Computed values

amorphous phase of InGaZnO4 (270 K/ps quench), O atom (of a hydroxyl; neighbours Ga at 1.85 Å (which has 4 O), In at 2.21 Å (5 O); H at 0.967 Å; 0.97 Å from the defect) at interstitial H (charge +1; as a hydroxyl; nearest metals Ga at 2.5 Å, In at 2.7 Å, Zn at 3.0 Å, In at 3.2 Å and Ga at 3.6 Å), broadened by 1 eV, energy scale aligned to the experimental peak of ZnO
functional: LAK with a full core hole on r²SCAN geometries
remark: such values missed their lab check; a learned potential made the glass
rising-edge energy at 0.25 Mb in the O K-edge absorption spectrum: 533.69 eV
intensity-weighted mean energy of the O K-edge absorption (528–548 eV): 539.25 eV
O K-edge XANES peak energy (peak 1 of 2): 536.4 eV
energy position of oxygen K-edge XANES peak 2 of 2: 538.2 eV